DFT results

monoclinic Br4Cl2Hg11 (space group No. 12)
functional: r²SCAN+D3
net magnetization: 0.00 μB/atom

orthorhombic AlOCl (aluminum chloride oxide) (space group No. 29)
functional: r²SCAN+rVV10
net magnetization: 0.00 μB/atom

hexagonal PdSmSn (space group No. 189)
functional: GGA-PBE
remark: 4f moments left out
net magnetization: 0.00 μB/atom

trigonal LaO6SbZr (space group No. 149)
functional: GGA-PBE
net magnetization: 0.00 μB/atom

Li2Ni2TiO5 (space group C2/c)
functional: r²SCAN+U
net magnetization: 0.00 μB/atom

cubic Au2S (digold sulfide) (space group No. 224)
functional: HSEsol
net magnetization: 0.00 μB/atom

orthorhombic BCHfRe2 (space group No. 63)
functional: GGA-PBE
net magnetization: 0.00 μB/atom

tetragonal CuF3 (copper trifluoride) (space group No. 140)
functional: r²SCAN
net magnetization: 0.00 μB/atom

Cs3Mn2Cl9 (space group P1)
functional: r²SCAN+U+rVV10
net magnetization: 0.00 μB/atom

monoclinic La2MnO6Pd (space group No. 14)
functional: r²SCAN+U
net magnetization: 0.00 μB/atom

MgMnIrSn (space group F-43m)
functional: r²SCAN
net magnetization: 1.00 μB/atom

orthorhombic CFe2SiY (space group No. 63)
functional: r²SCAN
net magnetization: 0.00 μB/atom

defect stannite ZnIn2Se4 (space group I-42m)
functional: r²SCAN+rVV10
net magnetization: 0.00 μB/atom

cubic SrY2O4 (strontium yttrate) (space group No. 227)
functional: r²SCAN+U
net magnetization: 0.00 μB/atom

orthorhombic KBePO4 (potassium beryllium phosphate) (space group No. 33)
functional: r²SCAN0
net magnetization: 0.00 μB/atom

tetragonal KN2Ta (space group No. 92)
functional: r²SCAN+rVV10
net magnetization: 0.00 μB/atom

tetragonal InRb2Se4Tl (space group No. 121)
functional: r²SCAN+rVV10
net magnetization: 0.00 μB/atom

tetragonal LaSn (space group No. 139)
functional: GGA-PBE
net magnetization: 0.00 μB/atom

monoclinic Ag4Na (space group No. 11)
functional: r²SCAN
net magnetization: 0.00 μB/atom

monoclinic TlSbS2 (thallium antimony disulfide) (space group No. 15)
functional: HSE06+D3
net magnetization: 0.00 μB/atom

triclinic BiCo2O6Sr (space group No. 1)
functional: r²SCAN
net magnetization: 0.50 μB/atom

monoclinic NiO6PtSr2 (space group No. 12)
functional: r²SCAN+U
remark: the magnetic order is undecided
net magnetization: 0.00 μB/atom

CsSbSe2 (space group P21/c)
functional: r²SCAN+rVV10
net magnetization: 0.00 μB/atom

rhombohedral AuO2Sc (space group No. 166)
functional: r²SCANh
net magnetization: 0.00 μB/atom

KHgF2 (space group I4/mmm)
functional: r²SCAN
net magnetization: 0.00 μB/atom

tetragonal CrMn3Te4 (space group No. 121)
functional: r²SCAN+rVV10
remark: the magnetic order is undecided
net magnetization: 0.00 μB/atom

cubic Cl6KSb (space group No. 225)
functional: r²SCAN+rVV10
net magnetization: 0.00 μB/atom

tetragonal LiRh2Si2 (space group No. 127)
functional: r²SCAN
net magnetization: 0.00 μB/atom

tetragonal Ho3Tl2 (space group No. 127)
functional: GGA-PBE
remark: 4f moments left out
net magnetization: 0.00 μB/atom

rhombohedral BaO11Ta2V2 (space group No. 166)
functional: r²SCAN
net magnetization: 0.00 μB/atom

monoclinic Fe2LiO8P2 (space group No. 8)
functional: r²SCAN+U
net magnetization: 0.00 μB/atom

tetragonal Ag2CdS2 (space group No. 122)
functional: r²SCAN+rVV10
net magnetization: 0.00 μB/atom